Calculated properties

Crystal  Symmetry  System  lab value  Theory  Remark  Result
InSbO3  R3m  -  -  HSE06 hybrid DFT  -  calculated smallest direct gap 4.943 eV
Ag$_2$GaAlS$_4$  I-4  -  -  DFT-LDA  without LO-TO splitting  highest zone-center phonon 435 cm⁻¹
RuSi$_2$  P4/mmm  -  -  HSE06 hybrid DFT  -  density of states within about 0.2 eV of the Fermi level 0.229 states/eV per atom; mean Fermi velocity 4.231 10⁵ m/s
CsMgBeCl$_5$  P1  -  -  r2SCAN0  -  calculated band gap 7.88 eV
ordered ZnS$_{0.5}$Se$_{0.5}$  P-4m2  under 3 GPa pressure  -  r2SCAN meta-GGA  -  volume 20.3 Å³ per atom
magnesium orthovanadate  Cmce  (001) in-plane biaxial strain of +1%  unstrained Mg3V2O8 (Cmce): optical gap = 3.85 eV (fundamental absorption boundary, optical absorption)  HSE06 hybrid DFT  -  calculated band gap 5.07 eV
CrFe$_2$Pd$_2$  I4/mmm  under 1.5 GPa pressure  -  PET-OMat-S (machine-learned potential)  -  volume 12.9 Å³ per atom
LuCuO2  P63/mmc  -  -  MS0  -  calculated band gap 2.59 eV
CuGa3As2Se2  P-4m2  at 1.5 GPa  -  SCAN0  -  calculated band gap 1.98 eV
VRh  Cmmm  uniaxial strain ∥ [001]: +0.8%  -  DFT (PBEsol)  -  calculated band gap 0.00 eV
lead zirconium oxide  R-3c  in the unit cell of BaZrO$_3$  -  DFT-LDA  -  calculated smallest direct gap 2.614 eV
Ga$_3$GeCN$_3$  Pm  -  -  DFT (PBEsol)  -  volume 11.5 Å³ per atom
InGa$_5$P$_4$As$_2$  P3m1  -  -  r2SCAN meta-GGA  -  electron effective mass 0.10 electron masses
B$_3$PAsSb  Cm  -  -  r2SCAN+rVV10  doubtful: it includes the strain energy of another functional's geometry  formation energy -0.03 eV per atom
Sc$_2$HfN$_3$  I4/mmm  -  -  HSE06 hybrid DFT  -  elastic constant C33 504.4 GPa; elastic constant C44 186.3 GPa; Poisson's ratio (Hill average) 0.191; longitudinal speed of sound in a polycrystal 8.058 km/s; transverse speed of sound in a polycrystal 4.979 km/s; elastic Debye temperature 727.7 K
CdAg  I4$_1$/amd  -  -  PBEsol+D3(BJ)  doubtful  mean Fermi velocity 12.98 10⁵ m/s
Zr$_2$CuAl  I4/mmm  -  -  PET-MAD-S 1.6 (machine-learned potential)  -  lowest optical phonon at the zone centre (negative if imaginary) 99.34 cm⁻¹
Al$_4$AsS$_3$  I4/mmm  -  -  CHGNet 0.3.0 (machine-learned potential)  -  volume 18.6 Å³ per atom
Nb$_6$MoPt  Pm-3  -  -  vdW-DF-cx  -  formation energy -0.21 eV per atom
BSeF  Amm2  in the unit cell of BSF  -  PBEsol+D3(BJ)  -  lowest optical phonon at the zone centre (negative if imaginary) 91.57 cm⁻¹
LaAuTe$_2$  Pnnm  -  -  DFT (PBEsol)  -  calculated band gap 1.12 eV
Fr$_2$MoOI$_5$  I4mm  uniaxial strain ∥ [110]: -3%  -  r2SCAN meta-GGA  not the ground state  largest spin moment on one atom 0.462 μB; energy relative to the unstrained cell 1.132 meV/atom; uniaxial stress, positive in tension -0.261 GPa
RbBaSb  P63/mmc  -  -  HSEsol  -  calculated band gap 0.78 eV
Zr2N2Se  P63/mmc  +1% biaxial strain in the (0001) plane, other dimensions held  -  r2SCAN meta-GGA  -  lowest optical phonon at the zone centre (negative if imaginary) 68.81 cm⁻¹
SrV$_2$PdS$_8$  P-3  -  -  LDA+U  -  volume 19.9 Å³ per atom
Ga$_2$AlP$_2$As  Imm2  -  -  DFT (PBEsol)  -  volume 21.0 Å³ per atom
CaZnSi3  I4mm  -  -  N12  -  density of states within about 0.2 eV of the Fermi level 0.276 states/eV per atom
GaAlNP  Cc  -  -  TM  doubtful  electron effective mass 0.34 electron masses
Rb$_2$K$_2$Na$_4$Se$_3$S  I4mm  -  -  LMBJ  doubtful  hole mass (harmonic mean over directions) 2.012 m_e
CaCd$_2$ZnSe$_4$  R3m  under 2 GPa pressure  -  DSH+SOC  -  calculated band gap 2.26 eV
InAlPBi  Pmc2$_1$  -  -  revTPSS  -  density of states within about 0.2 eV of the Fermi level 0.029 states/eV per atom
Ga$_2$BP$_3$  Cmc2$_1$  uniaxial strain ∥ [010]: +0.75%  -  rSCAN  -  calculated smallest direct gap 1.714 eV